We ran HSE06 hybrid DFT on Nb3TeI7 in P63mc, hexagonal and found that its calculated bandgap energy is 1.24 eV.
When Ra2Ni2Cu in P-3m1, trigonal is calculated with r2SCAN meta-GGA, the calculated bandgap energy is 0.00 eV.
We ran G0W0 with spin-orbit coupling on Li4CdP2 in Cc, monoclinic and found that its calculated bandgap energy is 2.10 eV.
When 4H-SiC in P63mc, hexagonal is calculated with HSE06 hybrid DFT, the calculated bandgap energy is 3.14 eV. Measurements on SiC (P63mc) find a band gap of 3.2 eV (4H, 298 K).